Q: What does r2SCAN give for Be3HgTe4 (P-43m, #215)?
A: The bulk modulus is 54 GPa.

Task: estimate the MACE-MPA-0 (machine-learned potential) result for CuIrS2 (P2/m, #10).
Answer: bulk modulus 107 GPa

Q: What does MACE-MPA-0 (machine-learned potential) give for BaSr2TeS2 (Cc)?
A: The bulk modulus is 38 GPa.

Q: What does PET-OMAD-S (machine-learned potential) give for Nb2Ru3In (P4/mmm)?
A: The bulk modulus is 204 GPa.

Q: What does MACE-MPA-0 (machine-learned potential) give for Hf5Te6Se2 (C2/m, #12)?
A: The bulk modulus is 47 GPa.

Q: What does PBEsol give for AlNb2W5 (Pm, #6)?
A: The bulk modulus is 253 GPa.

Q: What does PET-OMAD-S (machine-learned potential) give for Ti4Ag4Cu4Al3Ga (P-43m, #215)?
A: The bulk modulus is 126 GPa.

Task: estimate the PBEsol result for PdZn8 (I4/mmm).
Answer: bulk modulus 110 GPa